Calculated properties

compound; symmetry; method; volume [Å³ per atom]
cubic antiperovskite Mg3NAs; -; GGA-PBEsol; 14.9
RbCaAt3; P6_3/mmc, #194; r²SCAN; 49.8